Q: What does DFT-r2SCAN give for a W atom occupying a vanadium lattice site (W_V) (site 1 of 3) in trigonal V5Mo (P-3m1, no. 164) (on 1 of 30 sublattice sites)?
A: The ΔE_sub is -0.13 eV.

Q: What does DFT-PBEsol give for a La atom occupying an Y lattice site (La_Y) (site 2 of 2) in h-yttrium indium oxide (on 1 of 6 sublattice sites)?
A: The ΔE_sub is 0.44 eV.

Task: estimate the OFR2 result for Ga substituting for Si in HfRh4Zn2Si (P4/mmm) (1 in 4) (remark: doubtful: it includes the strain energy of another functional's geometry).
Answer: ΔE_sub 0.05 eV

Q: What does LDA+SOC give for an As atom occupying a Ge lattice site (As_Ge) in hexagonal Mg4Ir2GeSi (P-6m2, no. 187) (on 1 of 4 sublattice sites) (remark: doubtful: it includes the strain energy of another functional's geometry)?
A: The ΔE_sub is -0.02 eV.

Q: What does r2SCAN+rVV10 give for Zr substituting for Ta (next to 12 Co and 4 Ta) in TiTa3Co8 (P-4m2) (1 in 6)?
A: The ΔE_sub is -0.09 eV.

Task: estimate the DFT-HSE06 result for a Pb atom occupying a Nb lattice site (Pb_Nb) (next to 3 C and 3 N) in trigonal Nb2MoCN2 (P3m1, no. 156) (on 1 of 8 sublattice sites).
Answer: ΔE_sub 7.17 eV

Task: estimate the MS-B86bl result for a Ti atom occupying an Y lattice site (Ti_Y) in trigonal Y2HfP3 (P-3m1, no. 164) (on 1 of 8 sublattice sites) (remark: doubtful: it includes the strain energy of another functional's geometry).
Answer: ΔE_sub 1.96 eV

Task: estimate the optB86b-vdW result for Sb substituting for Sn in Pb4SnS4Se (C2) (1 in 5) (remark: doubtful: it includes the strain energy of another functional's geometry).
Answer: ΔE_sub 1.24 eV

Q: What does DFT-r2SCAN give for Ta substituting for Np in NpP (Fm-3m) (1 in 16) (remark: doubtful: it includes the strain energy of another functional's geometry)?
A: The ΔE_sub is 1.57 eV.

Q: What does MACE-MPA-0 (machine-learned potential) give for Pt substituting for Ag in Ti2Pd3Ag (P4mm) (1 in 4)?
A: The ΔE_sub is -1.30 eV.

Task: estimate the DFT-HSE06 result for Sr substituting for Ba in Ba2TiSnO6 (Amm2) (1 in 6) (remark: doubtful: it includes the strain energy of another functional's geometry).
Answer: ΔE_sub 0.02 eV

Q: What does DFT (LDA) give for Bi substituting for Te (site 1 of 2) in NbW3Se6Te2 (P3m1) (1 in 6) (remark: doubtful: it includes the strain energy of another functional's geometry)?
A: The ΔE_sub is 1.54 eV.

Q: What does DFT-PBEsol give for an As atom occupying a C lattice site (As_C) in hexagonal YAlCO (P63mc, no. 186) (on 1 of 8 sublattice sites)?
A: The ΔE_sub is 0.20 eV.

Task: estimate the DFT-r2SCAN result for a Sc atom occupying a Ca lattice site (Sc_Ca) in hexagonal CaCdPH (P63mc, no. 186) (on 1 of 8 sublattice sites) (remark: doubtful).
Answer: ΔE_sub 1.44 eV

Q: What does r2SCAN+SOC give for W substituting for Si in Hf5Si3 (P63/mcm) (1 in 12) (remark: doubtful: it includes the strain energy of another functional's geometry)?
A: The ΔE_sub is 3.28 eV.

Task: estimate the DFT-PBEsol result for a Ta atom occupying a Fe lattice site (Ta_Fe) (site 2 of 2) in hexagonal BaFeO3 (on 1 of 6 sublattice sites) (remark: doubtful).
Answer: ΔE_sub -5.61 eV

Task: estimate the SOGGA result for Co substituting for Ni (12-fold site) in Ni5InP (P4/mmm) (1 in 20).
Answer: ΔE_sub 0.66 eV

Task: estimate the DFT-r2SCAN result for Cd substituting for Ta in AlB2-type TaB2 (P6/mmm) (1 in 24).
Answer: ΔE_sub 4.57 eV

Task: estimate the SCAN+rVV10 result for a Rb atom occupying a Cs lattice site (Rb_Cs) in tetragonal Cs2ZrBr5I (I4mm, no. 107) (on 1 of 8 sublattice sites) (remark: doubtful: it includes the strain energy of another functional's geometry).
Answer: ΔE_sub 0.30 eV

Q: What does DFT (LDA) give for an I atom occupying a Cl lattice site (I_Cl) (6-fold site) in tetragonal Cs2ScCl5 (P4/mmm, no. 123) (on 1 of 20 sublattice sites) (remark: doubtful: it includes the strain energy of another functional's geometry)?
A: The ΔE_sub is 1.61 eV.

Task: estimate the DFT-PBEsol result for Ni substituting for Al in MgLa3Al2 (P4/mmm) (1 in 8).
Answer: ΔE_sub 0.43 eV

Q: What does DFT-HSE06 give for Cu substituting for Sn (6-fold site) in Sn3O4 (P21/c) (1 in 12) (remark: doubtful: it includes the strain energy of another functional's geometry)?
A: The ΔE_sub is 5.42 eV.

Task: estimate the DFT-r2SCAN result for Ta substituting for Ca in CaCu2O3 (Pmmn) (1 in 8).
Answer: ΔE_sub -0.73 eV

Task: estimate the DFT-PBEsol result for a P atom occupying a N lattice site (P_N) in cubic La6Sn2NO (Fm-3m, no. 225) (on 1 of 4 sublattice sites) (remark: doubtful).
Answer: ΔE_sub 1.86 eV

Task: estimate the r2SCAN+D3(BJ) result for a Ta atom occupying a Ti lattice site (Ta_Ti) in Ruddlesden-Popper strontium orthotitanate (I4/mmm, no. 139) (on 1 of 9 sublattice sites).
Answer: ΔE_sub 0.94 eV

Task: estimate the PET-OMat-S (machine-learned potential) result for a vanadium atom occupying a Sc lattice site in AlB2-type scandium diboride (on 1 of 8 sublattice sites).
Answer: ΔE_sub 0.07 eV

Task: estimate the DFT-HSE06 result for a Co atom occupying a Fe lattice site (Co_Fe) in tetragonal MnFeSi2 (P4/mmm, no. 123) (on 1 of 8 sublattice sites).
Answer: ΔE_sub -1.42 eV

Task: estimate the r2SCAN+rVV10 result for a Zn atom occupying an In lattice site (Zn_In) (9-fold site) in trigonal Y3PtIn5 (P31m, no. 157) (on 1 of 15 sublattice sites).
Answer: ΔE_sub 0.18 eV

Task: estimate the DFT-PBEsol result for a Nb atom occupying a W lattice site (Nb_W) in cubic WIrO6 (Fm-3m, no. 225) (on 1 of 4 sublattice sites).
Answer: ΔE_sub -0.57 eV

Q: What does DFT-HSE06 give for an Y atom occupying a Sc lattice site (Y_Sc) in a sheet of scandium iodide (on 1 of 8 sublattice sites)?
A: The ΔE_sub is -0.71 eV.

Q: What does DFT-PBEsol give for a Pd atom occupying a Pb lattice site (Pd_Pb) (site 1 of 2) in orthorhombic red lead (Pbam, no. 55) (on 1 of 12 sublattice sites)?
A: The ΔE_sub is 1.41 eV.

Task: estimate the DFT-r2SCAN result for P substituting for Te (site 3 of 6) in Cd4Zn3SeTe6 (R3m) (1 in 18).
Answer: ΔE_sub 1.37 eV